When Cu(110) on AgInSe₂(110) is calculated with r2SCAN+rVV10, the shortest interfacial contact distance is 2.43 angstrom and the interface dipole is -0.262 eV.

When Ge₂Sb₂Te₅(0001) on SiO₂(001) [P4₁2₁2] is calculated with r2SCAN+rVV10, the shortest interfacial contact distance is 2.31 angstrom and the interface dipole is -2.79 eV.